Calculated properties

charge-compensated Gd/Ga co-doped polar orthorhombic Hf0.5Zr0.5O2 (Pca2_1) with Gd on 3.12% and Ga on 3.12% of cation sites and vacancies on 1.56% of O sites, stress-free, one Hf15Zr15GdGaO63 SQS, monodomain, 1 = long axis, 3 = polarization direction with fluorite as the nonpolar reference / r2SCAN (remark: not checked against measurements) / piezo coefficient d33 -1.3 pm/V / piezo coefficient d31 -3.3 pm/V / piezo coefficient d32 -2.2 pm/V / piezo coefficient d15 -2.8 pm/V / piezo coefficient d24 10.0 pm/V / d33,f with in-plane substrate clamping, along c -2.90 pm/V
reaction Al(CH3CH(CH2)CH3)3Cl* + NiCl* → Al(CH3CH(CH2)CH3)2Cl* + Ni(CH3CH(CH2)CH3)Cl* on Al/Ni-terminated NiAl(110) / rev-vdW-DF2 (remark: this method puts whole depositions too far uphill) / energy change of the surface reaction, each species adsorbed on its own -1.03 eV
gas-phase dissociative ionization e⁻ + AlF3(PMe3) → AlF3 + PMe3⁺ + 2 e⁻ / ωB97M-V//ωB97X-D3(BJ) (remark: not checked against measurements) / thermochemical onset at 0 K 9.27 eV
detachment of the CH2CHCHCHCHCH ring from Ru(cyclo[CH2CHCHCHCHCH])(C6H6)* on Ru(0001), with the ring and Ru(C6H6) both remaining adsorbed / RPBE//rev-vdW-DF2 (remark: the barrier may be far too high, as the path may not begin at the reactant's lowest pose) / activation energy from the adsorbed reactant 0.09 eV
Mn segregated to the Σ11 (113)[1-10] symmetric tilt GB in face-centred cubic Rh, substitutional at Rh site, 8.35 solute atoms/nm² / r2SCAN / d_min(Mn-Rh) 2.50 Å / shortest Mn–Mn interatomic distance 2.69 Å / Bader-analysis charge state of the manganese solute (negative = electrons gained) 0.80 e / increase in normal expansion over the pure, solute-free grain boundary -0.02 Å / magnetic moment of the Mn impurity 3.72 μ_B
the Σ9 (221)[1-10] symmetric tilt grain boundary in fcc Cu / RPBE (remark: not checked against measurements) / W_sep 1.83 J/m^2
Si(100)-(2×1), with one Cl on each dimer atom, etch step (*Ge)(*Si)SiCl2 + Cl2(g) → (*Si)SiCl3 + *GeCl (Cl2 breaking the Si-Ge back bond; once the site has reacted with 1 Cl2; Ge in place of one of the site's Si neighbours), 1.18 nm² cell / r2SCAN+rVV10 (remark: includes the strain of a crowded layer) / ZPE(TS) − ZPE(adsorbed state) -0.01 eV / zero-point vibrational energy correction to the TS energy, with separated reactants as the zero of energy 0.02 eV / ZPVE correction to the adsorption energy before reaction 0.02 eV / zero-point energy correction to the reaction energy, from separated reactants to product 0.05 eV
rhombohedral ZnInGaO4 (space group No. 160), gold substituting for zinc / DD-RSH-CAM (remark: a further charge may be stable; this method missed its lab check) / minimum stable charge q_min -1 e
reaction 2 Ni(iPr-dad)2(g) + SiCl4(g) → Ni2Si(s) + 4 CH3CN(g) + 10 C2H4(g) + 4 HCN(g) + 2 H2(g) + 4 HCl(g), iPr-dad: 1,4-diisopropyl-1,4-diazabutadiene / rev-vdW-DF2 (remark: this method missed its lab check, putting depositions too far uphill) / electronic energy of reaction 19.84 eV / Gibbs free energy change at 200 °C for gaseous reactants and products each at 1 bar 1.18 eV / Gibbs free energy change at 300 °C for gaseous reactants and products each at 1 bar -2.22 eV / Gibbs free energy change at 400 °C for gaseous reactants and products each at 1 bar -5.60 eV
α-quartz SiO2, carbon substituting for silicon paired with a lithium interstitial defect, q = -1 / r2SCAN (remark: such values missed their lab check) / initial-state Si 2p BE shift vs. pristine bulk (one atom, 3.2 Å from defect center) -0.52 eV / initial-state Si 2p BE shift vs. pristine bulk (one atom, 3.3 Å from defect center) -2.17 eV / initial-state O 1s BE shift vs. pristine bulk (one atom, 3.5 Å from defect center) -1.29 eV / O 1s binding energy shift from the defect-free crystal in the initial-state approximation, for one atom 3.6 Å from the defect centre (lower value of 2 site types at this distance) -0.75 eV / initial-state O 1s core-level binding energy shift relative to the pristine crystal for an atom 3.6 Å from the defect center (higher value of 2 inequivalent site types at that distance) -0.67 eV / initial-state O 1s BE shift vs. pristine bulk (one atom, 3.7 Å from defect center) -1.20 eV
amorphous Al2O3 slab terminated by 7.2 F per nm², MoO2Cl2 adsorbed on a full inhibitor layer of aniline (bound by aniline → aniline*; 0.9 per nm²), surface cell area 1.11 nm² / transition-state theory on HSE06-D3(BJ)//r2SCAN+rVV10 (remark: not checked against measurements; one patch of a glass that a learned potential made; the slab has a lower form; with estimated vibrations) / Arrhenius desorption activation energy of the intact molecule at 400 °C 1.01 eV / log10 k_des (k_des in s⁻¹) for desorption of the intact molecule at 250 °C 7.4 / log10 k_des (k_des in s⁻¹) for desorption of the intact molecule at 400 °C 9.6 / log10 k_des (k_des in s⁻¹) for desorption of the intact molecule at 550 °C 11.0
α-Al, substitutional copper paired with an aluminum vacancy, at the energy minimum of the migration path / RPBE (remark: a rival form or path lies close; the same calculation in PBEsol missed its lab check) / lowest principal elastic dipole moment (positive sign: defect expands the lattice) -5.9 eV / P_2, elastic dipole tensor eigenvalue with P_1 ≤ P_2 ≤ P_3 (positive for expansion) -4.6 eV / maximum eigenvalue of the elastic dipole tensor P_ij (positive = expansive) -4.4 eV